Calculated properties

crystal  system  method  length of the new Ge-Ge bond in the product [Å]
otherwise H-passivated Si(110) surface  reaction Ge2H5* + H* → GeH2* + GeH4(g) (elimination from an adsorbed fragment; the group's GeH3 leaves with the other site's H, and its Ge atom bonds to that site) at two bonded surface atoms (Ge-Ge2H5 and Ge-H), 1.25 nm² surface cell  r2SCAN+rVV10  2.43